DFT results

formula, space group, system, functional, calculated smallest direct gap [eV], measured
Zn2Cd2SeTe3, C2, on the lattice of Zn2Cd2STe3, HSE06, 1.815, -
AuIrSe2, R-3m, -, vdW-DF-C09, 0.894, -
monoclinic K2Li2HfSe4, C2/m, -, r²SCAN, 1.409, -
8H-zinc monosulfide, P63mc, P = 12 GPa, DD-RSH-CAM, 4.695, "ZnS (8H, P63mc) at ambient pressure: band gap 3.83 eV"
monoclinic SnSSe, P21/m, -, HSE06, 1.706, -
tetragonal Ba2Sc2O5, P4/mmm, P = 6 GPa, HSE06, 3.014, -
monoclinic HfPt2S6, C2/m, -, rVV10, 1.134, -
rhombohedral KYSSe, R3m, -, revPBE0, 4.569, -
defect chalcopyrite cadmium gallium sulfide, I-4, -, r2SCAN+rVV10, 2.687, "smallest direct gap 3.25 eV (thiogallate, 300 K, forbidden transition, optical)"
trigonal Hf2PtS4Se2, P3m1, -, HSE06+D3(BJ), 1.970, -
InScB2N4, I-42m, on the lattice of InGaB2N4, DD-RSH-CAM, 3.889, -
monoclinic silver metaborate, Cc, -, HSE06, 2.827, -
orthorhombic BAl4As4Sb, Imm2, -, HSE06, 1.107, -
tetragonal LiAuCl2, I-42d, with the lattice vectors of LiAgCl2, PBEsol+D3(BJ), 0.971, -
rhombohedral K3Ag3P2, R-3m, -, HSE06, 1.804, -
tetragonal Ca2HFCl2, P-4m2, -, AM05, 4.276, -